DFT results

Calculations on a surface Al atom (bonded to 6 Ni and 4 Al, and to O of the adsorbate; 0.1 Å above the adsorbate-free surface's top heavy atom; one of 4 alike) beside reacted O2 (split into 2 × O (on Al and Ni)) on bare NiAl(110) (coverage 1.08 per nm²) with r2SCAN+rVV10 (remark: other products may be lower) yield a shortest bond length Al-Ni of 2.41 Å, a longest bond length Al-Ni of 2.64 Å, a shortest bond length Al-Al of 2.83 Å, a longest bond length Al-Al of 3.00 Å and a bond length Al-O (to the adsorbate) of 1.80 Å.